Simulation summary

ordinary Si-Si bond close to the interface of SiO2 with Si0.75Ge0.25(001) coherently strained to Si, 1.5 Å into the Si0.75Ge0.25 from interface 1, total charge 0, reaction: Si-Si + H2 → Si-H + H-Si; r2SCAN+rVV10 (remark: one path at one site in one model; not checked against measurements); energy barrier from the initial state to the transition state: 1.04 eV; backward barrier: 1.46 eV; energy difference between final and initial states, E_f − Ei: -0.42 eV
a Ge dangling bond (backed by three Ge) near the interface of GeO2 on Ge(001), 0.9 Å into the Ge from interface 1, total charge 0, reaction: Ge-F + H2O → Ge-OH + HF; r2SCAN (remark: one path at one site in one model; HSE06 and r2SCAN have different tops; not checked against measurements); energy barrier from the initial state to the transition state: 1.02 eV; backward barrier: 0.80 eV
O vacancy near the interface of HfO2/SiO2 on Si(001) (model 2), 0.5 Å into the amorphous SiO2 from interface 1, the upper (001) face of Si against SiO2, total charge 0, reaction: Si-Si + H2O → Si-OH + H-Si; HSE06 (remark: one path at one site in one model; the bonds that change differ from those named; not checked against measurements); energy barrier from the initial state to the transition state: 2.57 eV; backward barrier: 2.40 eV; energy difference between final and initial states, E_f − Ei: 0.17 eV
near-interface As dangling bond backed by Al, Ga and In (one each) in an Al₂O₃ on As-terminated In₀.₅Ga₀.₅As(001) stack, 1.0 Å into the In0.5Ga0.5As from interface 2, the lower As-terminated (001) face of In0.5Ga0.5As against Al2O3, total charge 0, reaction: As• + H2O → As-OH + H; r2SCAN+rVV10 (remark: one path at one site in one model; a route with other bond changes is lower; the released atom ends up bonded, not free; an end point may not be fully relaxed; more than one step, with one saddle converged; the path dips below its start; HSE06 and r2SCAN have different tops; not checked against measurements); energy barrier from the initial state to the transition state: 1.65 eV
Si dangling bond with mixed back-bonding (two O, one Si) near SiO2-covered Si(001), model 2, 0.9 Å into the amorphous SiO2 from interface 1, total charge 0, reaction: Si-H + NH3 → Si-NH2 + H2; RPBE (remark: one path at one site in one model; not checked against measurements); energy barrier from the initial state to the transition state: 1.29 eV; backward barrier: 0.62 eV; energy difference between final and initial states, E_f − Ei: 0.67 eV
a C dangling bond (backed by three Si) near the interface of SiO2 on the polar faces of 4H-SiC (model 4), 0.7 Å into the 4H-SiC from interface 2, the C face, (000-1), of 4H-SiC against SiO2, total charge 0, reaction: C• + H2 → C-H + H; RPBE (remark: one path at one site in one model; the same calculation in HSE06 missed its lab check); energy barrier from the initial state to the transition state: 0.45 eV; backward barrier: 0.21 eV; energy difference between final and initial states, E_f − Ei: 0.24 eV
silicon dangling bond back-bonded to three oxygen atoms near the interface of SiO2 with Si0.5Ge0.5(001) coherently strained to Si, 3.6 Å into the amorphous SiO2 from interface 2, total charge 0, reaction: Si-H + HCl → Si-Cl + H2; r2SCAN (remark: one path at one site in one model; not checked against measurements); energy barrier from the initial state to the transition state: 1.57 eV